| Crystal | Space group | System | Method | Result |
|---|---|---|---|---|
| TaW3S4Se4 | Imm2 | -2.4% biaxial strain in the (010) plane | MVS | DOS within ~0.4 eV of E_F 0.276 states/eV per atom |
| IrRu2Ti3 | I4/mmm | I4/mmm ordering, 67% unlike pairs | DFT-PBEsol | calculated bandgap 0.00 eV |
| ZrHfSbP | P-6m2 | lattice parameters set to HfZrAsP values | DFT (r2SCAN) | average nearest-neighbor distance ⟨d_NN⟩ 2.599 Å; average distance from the Sb site to its 6 nearest neighbors 2.844 Å |
| Zr3Hf2N5 | I4/mmm | - | DFT (LDA) | DOS within ~0.2 eV of E_F 0.324 states/eV per atom |
| Sc2TeS | R3m | - | DFT (r2SCAN) | length of lattice vector a 3.814 Å; lattice constant c 20.20 Å; mass per unit volume 4.886 g/cm³; average nearest-neighbor distance ⟨d_NN⟩ 2.679 Å; shortest bond length from Te to its first coordination sphere 2.950 Å; longest Te–neighbour distance in the first coordination sphere 2.982 Å |
| SnMgCl6 | P312 | - | PBEsol+D3 | Voigt–Reuss–Hill shear modulus 22.20 GPa; Young's modulus E in the Hill approximation 56.89 GPa; elastic stiffness constant C11 70.69 GPa; elastic stiffness constant C12 28.42 GPa; elastic stiffness constant C13 29.82 GPa |
| Chevrel-phase Mo3Te4 | - | - | PET-OMat-S (machine-learned potential) | Voigt–Reuss–Hill shear modulus 17.47 GPa; Young's modulus E in the Hill approximation 45.22 GPa; elastic stiffness constant C11 54.31 GPa; elastic stiffness constant C12 18.67 GPa; elastic stiffness constant C13 30.78 GPa; elastic stiffness constant C33 67.80 GPa |
| W8V | I4/mmm | sheared by +3.6% between the [100] and [001] axes | SevenNet-0 (machine-learned potential) | strain-induced change in total energy 1.713 meV/atom; shearing stress 1.028 GPa |